DFT results

Si$_2$GeO$_6$ (space group No. 21), under biaxial strain of +2.4% in the (100) plane by GGA-PBEsol → lattice parameter along the a axis 5.049 Å, lattice constant b 9.301 Å, lattice parameter c 5.832 Å, density 2.726 g/cm^3, mean nearest-neighbour distance 1.647 Å, shortest O nearest-neighbour distance 1.627 Å
cubic CsPbBr$_3$, uniaxially strained by -1.6% along [111] by r2SCAN meta-GGA → lattice parameter along the a axis 5.938 Å, density 4.601 g/cm^3, mean nearest-neighbour distance 3.208 Å, shortest Pb nearest-neighbour distance 2.969 Å, distance from Pb to its farthest first-shell neighbor 2.969 Å, mean ε$_{trans}$ 0.638 % [expt.: unstrained CsPbBr3 (orthorhombic, Pnma): density = 4.87 g/cm³ (300 K); unstrained CsPbBr3 (perovskite, Pm-3m): a = 5.874 Å (high-temperature form)]
TlCl (space group Pm-3m) by GGA-PBE → lattice parameter along the a axis 3.897 Å, density 6.731 g/cm^3, mean nearest-neighbour distance 3.375 Å [expt.: a = 3.834 Å (CsCl type, 298 K), density = 7.004 g/cm³ (cubic)]
1T-HfSe2 (space group P-3m1) by PBE+D3(BJ) → lattice parameter along the a axis 3.715 Å, lattice parameter c 6.078 Å, density 7.689 g/cm^3, mean nearest-neighbour distance 2.666 Å, shortest Se nearest-neighbour distance 2.666 Å, distance from Se to its farthest first-shell neighbor 2.666 Å [expt.: a = 3.748 Å (CdI2 type), density = 7.46 g/cm³]
Sn2GeSi5 (space group Cm) by GGA-PBE → lattice parameter along the a axis 8.157 Å, lattice constant b 8.214 Å, lattice parameter c 5.803 Å, density 3.848 g/cm^3, mean nearest-neighbour distance 2.465 Å, conventional unit cell angle β 90.20 °
NaAgNb$_2$O$_6$ (space group No. 146), 2 GPa by GGA-PBEsol → lattice parameter along the a axis 5.465 Å, lattice parameter c 13.69 Å, density 5.808 g/cm^3, mean nearest-neighbour distance 1.991 Å
Cu$_3$CSe (space group No. 38), uniaxially strained by +1.6% along [010] by GGA-PBE → lattice parameter along the a axis 3.972 Å, lattice constant b 6.233 Å, lattice parameter c 5.287 Å, density 7.147 g/cm^3, mean nearest-neighbour distance 2.119 Å, shortest Cu nearest-neighbour distance 2.002 Å
HfVS$_4$, two-dimensional crystal, uniaxially strained in-plane by -0.8%, normal to a shortest lattice vector by GGA-PBEsol → lattice parameter along the a axis 3.395 Å, lattice constant b 5.843 Å, mean nearest-neighbour distance 2.399 Å, distance between the outermost atomic planes 2.972 Å, shortest S nearest-neighbour distance 2.379 Å, distance from S to its farthest first-shell neighbor 2.494 Å
NaLaScNbO$_6$ (space group No. 12), uniaxially strained by +1% along [100] by r2SCAN meta-GGA → lattice parameter along the a axis 8.011 Å, lattice constant b 8.009 Å, lattice parameter c 8.008 Å, density 5.116 g/cm^3, mean nearest-neighbour distance 2.091 Å, shortest Sc nearest-neighbour distance 2.075 Å
TiSi (space group No. 65) by r2SCAN meta-GGA → lattice parameter along the a axis 3.636 Å, lattice constant b 4.179 Å, lattice parameter c 3.798 Å, density 4.370 g/cm^3, mean nearest-neighbour distance 2.629 Å [expt.: TiSi (orthorhombic, Pnma): density = 4.34 g/cm³ (printed as specific gravity)]
InGaAlN$_3$ (space group No. 8) by GGA-PBE → lattice parameter along the a axis 12.21 Å, lattice constant b 3.290 Å, lattice parameter c 7.835 Å, density 5.536 g/cm^3, mean nearest-neighbour distance 1.964 Å, conventional unit cell angle β 104.8 °
AuAg$_2$Bi$_2$ (space group No. 64), under biaxial strain of -1.2% in the (100) plane by r2SCAN meta-GGA → lattice parameter along the a axis 10.98 Å, lattice constant b 8.648 Å, lattice parameter c 4.908 Å, density 11.84 g/cm^3, mean nearest-neighbour distance 2.917 Å, shortest Ag nearest-neighbour distance 2.834 Å